Simulation summary

| crystal | symmetry | case | theory | remark | result |
|---|---|---|---|---|---|
| NbTi3Zr2N6 | P3m1 | neutral antisite titanium on the niobium sublattice, 48-atom cell | GGA-PBEsol | - | DOS near EF (about ±0.4 eV) 0.389 states/eV per atom |
| RuNbGe(11-20) slab | P-6m2 | 4.2 Å film | HSE | doubtful: it includes the strain energy of another functional's geometry | surface energy γ 2.3 J/m^2 |
| gamma-Ti3O5 | C2/c | silicon on the oxygen site (site 1 of 3), 1 in 20 | GFN1-xTB (tight binding) | - | DOS near EF (about ±0.4 eV) 1.584 states/eV per atom |
| Mn2NbZr(110) slab | P4/mmm | 4.3 Å film | PBEsol+SOC | - | surface energy γ 2.2 J/m^2 |